At the scalar-relativistic Hartree-Fock level, the nickel–gold neutral-atom pair in isolation (lowest electronic state found, relative to the separate atoms) (remark: not checked against measurements) shows an interaction energy at a separation of 1.4 Å of 31.24 eV, an interaction energy at a separation of 1.5 Å of 20.17 eV, an interaction energy at a separation of 1.6 Å of 12.91 eV, an interaction energy at a separation of 1.8 Å of 4.969 eV, an interaction energy at a separation of 2 Å of 1.433 eV and an interaction energy at a separation of 2.2 Å of -0.012 eV. At the scalar-relativistic Hartree-Fock level, the strontium–osmium neutral-atom pair in isolation (lowest electronic state found, relative to the separate atoms) (remark: not checked against measurements; lacks spin-orbit coupling, which matters here) shows an interaction energy at a separation of 1.1 Å of 146.4 eV, an interaction energy at a separation of 1.2 Å of 93.14 eV, an interaction energy at a separation of 1.3 Å of 59.89 eV, an interaction energy at a separation of 1.4 Å of 38.80 eV, an interaction energy at a separation of 1.5 Å of 25.39 eV and an interaction energy at a separation of 1.6 Å of 16.97 eV. At the scalar-relativistic MP2 level, an isolated system of two neutral palladium atoms (lowest electronic state found, relative to the separate atoms) (remark: not checked against measurements) shows an interaction energy at a separation of 0.4 Å of 5741.8 eV, an interaction energy at a separation of 0.5 Å of 3031.4 eV, an interaction energy at a separation of 0.6 Å of 1730.1 eV, an interaction energy at a separation of 0.7 Å of 992.8 eV, an interaction energy at a separation of 0.8 Å of 572.4 eV and an interaction energy at a separation of 0.9 Å of 342.4 eV. At the scalar-relativistic r2SCAN level, an isolated pair of neutral B and Mn atoms (lowest electronic state found, relative to the separate atoms) (remark: not checked against measurements) shows an interaction energy at a separation of 1.4 Å of 0.026 eV, an interaction energy at a separation of 1.5 Å of -0.963 eV and an interaction energy at a separation of 1.6 Å of -1.658 eV. At the scalar-relativistic Hartree-Fock level, the germanium–xenon neutral-atom pair in isolation (lowest electronic state found, relative to the separate atoms) (remark: not checked against measurements) shows an interaction energy at a separation of 2.2 Å of 3.088 eV, an interaction energy at a separation of 2.4 Å of 1.616 eV, an interaction energy at a separation of 2.6 Å of 0.852 eV, an interaction energy at a separation of 2.8 Å of 0.449 eV and an interaction energy at a separation of 3 Å of 0.235 eV. According to scalar-relativistic LDA, the platinum–lead neutral-atom pair in isolation (lowest electronic state found, relative to the separate atoms) (remark: not checked against measurements) has an interaction energy at a separation of 1 Å of 381.8 eV and an interaction energy at a separation of 1.1 Å of 243.4 eV. At the scalar-relativistic MP2 level, the gallium–ruthenium neutral-atom pair in isolation (lowest electronic state found, relative to the separate atoms) (remark: not checked against measurements) shows an interaction energy at a separation of 1.6 Å of 6.102 eV, an interaction energy at a separation of 1.8 Å of 0.628 eV, an interaction energy at a separation of 2 Å of -1.586 eV and an interaction energy at a separation of 2.2 Å of -2.857 eV. At the scalar-relativistic CCSD(T) level, the neon–tungsten neutral-atom pair in isolation (lowest electronic state found, relative to the separate atoms) (remark: not checked against measurements; lacks spin-orbit coupling, which matters here) shows an interaction energy at a separation of 2.4 Å of 0.477 eV, an interaction energy at a separation of 2.6 Å of 0.264 eV, an interaction energy at a separation of 2.8 Å of 0.142 eV and an interaction energy at a separation of 3 Å of 0.072 eV. At the scalar-relativistic Hartree-Fock level, the nitrogen–neon neutral-atom pair in isolation (lowest electronic state found, relative to the separate atoms) (remark: not checked against measurements) shows an interaction energy at a separation of 0.7 Å of 62.18 eV, an interaction energy at a separation of 0.8 Å of 37.98 eV, an interaction energy at a separation of 0.9 Å of 24.12 eV, an interaction energy at a separation of 1 Å of 16.40 eV, an interaction energy at a separation of 1.1 Å of 11.95 eV and an interaction energy at a separation of 1.2 Å of 9.246 eV. At the scalar-relativistic CCSD(T) level, the argon–technetium neutral-atom pair in isolation (lowest electronic state found, relative to the separate atoms) (remark: not checked against measurements) shows an interaction energy at a separation of 0.7 Å of 497.2 eV, an interaction energy at a separation of 0.8 Å of 308.2 eV, an interaction energy at a separation of 0.9 Å of 189.3 eV, an interaction energy at a separation of 1 Å of 120.0 eV, an interaction energy at a separation of 1.1 Å of 78.24 eV and an interaction energy at a separation of 1.2 Å of 52.52 eV. According to scalar-relativistic Hartree-Fock, the bromine–lutetium neutral-atom pair in isolation (lowest electronic state found, relative to the separate atoms) (remark: not checked against measurements) has an interaction energy at a separation of 0.8 Å of 511.6 eV, an interaction energy at a separation of 0.9 Å of 319.0 eV, an interaction energy at a separation of 1 Å of 203.9 eV, an interaction energy at a separation of 1.1 Å of 132.7 eV, an interaction energy at a separation of 1.2 Å of 88.55 eV and an interaction energy at a separation of 1.3 Å of 60.30 eV. According to scalar-relativistic LDA, the germanium–niobium neutral-atom pair in isolation (lowest electronic state found, relative to the separate atoms) (remark: not checked against measurements) has an interaction energy at a separation of 1.3 Å of 37.74 eV, an interaction energy at a separation of 1.4 Å of 23.26 eV, an interaction energy at a separation of 1.5 Å of 13.83 eV, an interaction energy at a separation of 1.6 Å of 7.485 eV, an interaction energy at a separation of 1.8 Å of 0.273 eV and an interaction energy at a separation of 2 Å of -2.636 eV.